First-principles data

At the r2SCAN level, Co$_2$SnU$_2$ in P4/mbm, tetragonal shows a net magnetic moment μ of 0.60 μB per atom. According to r²SCAN+U, Cs$_3$MnO$_4$ in P2$_1$/m, monoclinic has a heat of formation of -1.79 eV/atom.